Computed values

At the DFT-r2SCAN level, LaBi3 (Pm-3m) shows an energy of formation of -0.61 eV/atom.
As measured, undoped BN (phase not stated) has a band gap of 5.8 eV (298 K). According to RPBE, O substituting for N in w-BN (P63mc) (1 in 18) has a theoretical widest gap near the Fermi level of 5.116 eV and a theoretical gap between filled and empty levels of 0.000 eV.